When the reaction RuF2(OH)⁺(g) → RuF2(g) + OH⁺(g) is calculated with ωB97M-V//ωB97X-D3(BJ) (remark: not checked against measurements), the ΔE_diss(0 K) is 5.59 eV.